First-principles data

According to DFT-PBE, a neutral H interstitial in layered LiCoO2 in R-3m (under +2% of biaxial strain in the (0001) plane, 28-atom cell) has a net spin moment of the cell of 3 μB and a largest spin moment on one atom of 2.421 μB.
At the SCAN level, a Ni atom occupying an Al lattice site (next to 1 As and 3 Sb) in Al2AsSb in R3m (1 in every 14 substituted) (remark: doubtful) shows a net spin moment of the cell of 1 μB and a largest spin moment on one atom of 0.737 μB.
At the r²SCAN+D3(BJ) level, a neutral vacancy on the Sr sublattice (6-fold site) in palmierite-type Sr3P2O8 (52-atom simulation cell) shows a net spin moment of the cell of 2 μB and a largest spin moment on one atom of 0.124 μB.
According to rev-vdW-DF2, a neutral Sb vacancy in BiSbSeTe2 in P-1 (30-atom cell) (remark: doubtful) has a net spin moment of the cell of 0.146 μB and a largest spin moment on one atom of 0.042 μB.